Simulation summary

reaction MoH(Cp)* → MoH* + (Cp)* on Mo(111); RPBE//rev-vdW-DF2; energy barrier for the surface reaction from the adsorbed initial state 1.37 eV
H2(ads) → 2 H(ads) on Ru(10-15) covered with 5.9 C2H5 nm⁻², slab area 1.35 × 10⁻¹⁴ cm² per cell; rev-vdW-DF2 (remark: this method missed its lab check on clean surfaces' barriers; the layer rearranges into a lower form than its reference; it may split as it lands; the barrier may be too high, as the path starts above the reactants' lowest state; counts from the reactant's rearranged layer; the top may be too high, as its layer is in a higher form than the reactant's; the search may have missed a lower arrangement of the layer); energy barrier for the surface reaction from the adsorbed initial state 0.63 eV